Calculated properties

r²SCAN run on oxygen vacancy (V_O) in amorphous InGaZnO4 quenched at 3 K/ps, 168-atom sample no. 8 (remark: a learned potential made the glass; not checked against measurements; the RPA puts such levels lower in energy; corrected for the glass's own relaxation) finished: (+2/0) charge transition level below the conduction band minimum, between the most stable site of each charge state = -0.45 eV